Simulation summary

Calculations on Au₇Ta₆C₄ (No. 160) with r2SCAN yield a density of 16.56 g/cc, a decomposition energy (negative if stable) of 3 meV atom⁻¹, a cohesive energy of 6.42 eV/atom and an electronic density of states at the Fermi level N(E_F) of 0.36 per eV per atom.

Calculations on MoRhYO₆ (No. 33) with r2SCAN yield a density of 6.06 g/cc, a decomposition energy (negative if stable) of 17 meV atom⁻¹ and a cohesive energy of 5.90 eV/atom.

Calculations on AlMnV₈ (No. 83) with r2SCAN yield a density of 6.03 g/cc, a decomposition energy (negative if stable) of 67 meV atom⁻¹, a cohesive energy of 4.51 eV/atom and an electronic density of states at the Fermi level N(E_F) of 1.10 per eV per atom.

With r2SCAN, we obtain for LiTaIrIn (F-43m) a density of 13.04 g/cc and a cohesive energy of 5.26 eV/atom.